Computed values

Substitutional Li on the Mg site (Li_Mg) in MgGeO3 (magnesium metagermanate) (Pbca, #61) (8c site (0.16, 0.12, 0.51)) was studied in r2SCAN with HSE06 band edges (remark: further charges may be stable), where its transition level above valence band (0/-1) equals 1.79 eV and its transition level below conduction band (0/-1) equals 3.20 eV.